Calculated properties

rutile WO2 (P42/mnm) (+1.2% biaxial strain in the (001) plane) was studied in GGA-PBEsol, where its εzz (z normal to the (001) plane) equals -0.675 %.
Within GGA-PBE, RuPdGe (P4/nmm) (biaxially strained by +3% in the (001) plane) is found to have an εzz (z normal to the (001) plane) of -3.812 %.
Ca2H2ClBr (P4mm) (biaxially strained by -2% in the (001) plane) was studied in PBE+D3(BJ), where its εzz (z normal to the (001) plane) equals 3.840 %.
Sr2TiNbO6 (P4/mmm) (biaxially strained by +0.5% in the (001) plane) was studied in GGA-PBEsol, where its εzz (z normal to the (001) plane) equals -0.265 %.
Within GGA-PBEsol, Pt3Ni3GeSi2 (I-4m2) (biaxially strained by +1.5% in the (001) plane) is found to have an εzz (z normal to the (001) plane) of -2.045 %.
FeCo2Ni (P4/mmm) (+3.6% biaxial strain in the (001) plane) was studied in GGA-PBEsol, where its εzz (z normal to the (001) plane) equals -4.491 %.
Within rev-vdW-DF2, CuSn3O4 (P4mm) (biaxially strained by +1% in the (001) plane) is found to have an εzz (z normal to the (001) plane) of -1.187 %.
TiNb3Co4 (P4/mmm) (biaxially strained by +2% in the (001) plane) was studied in GGA-PBE (remark: doubtful), where its εzz (z normal to the (001) plane) equals -2.670 %.
BaSrHf2O6 (P4/mmm) (biaxially strained by +0.8% in the (001) plane) was studied in GGA-PBE, where its εzz (z normal to the (001) plane) equals -0.357 %.
Within GGA-PBEsol, Ba2ZrTiO6 (P4/mmm) (biaxially strained by -1.5% in the (001) plane) is found to have an εzz (z normal to the (001) plane) of 0.918 %.
Within GGA-PBE, Fe2IrPd (P4/mmm) (+1.6% biaxial strain in the (001) plane) is found to have an εzz (z normal to the (001) plane) of -1.824 %.
Within GGA-PBEsol, BaSrSi4 (I-4m2) (biaxially strained by +0.75% in the (001) plane) is found to have an εzz (z normal to the (001) plane) of -0.263 %.
YScV2Si4S4 (I4mm) (biaxially strained by +1.6% in the (001) plane) was studied in r²SCAN, where its εzz (z normal to the (001) plane) equals -1.008 %.
Within GGA-PBE, chalcopyrite CdSiAs2 (biaxially strained by +4.5% in the (001) plane) is found to have an εzz (z normal to the (001) plane) of -5.740 %.
Within GGA-PBEsol, Sr2RuNbO6 (I4/m) (biaxially strained by -1.5% in the (001) plane) is found to have an εzz (z normal to the (001) plane) of 1.108 %.
Within r²SCAN, CaPd2As2 (I4/mmm) (-3% biaxial strain in the (001) plane) is found to have an εzz (z normal to the (001) plane) of 3.439 %.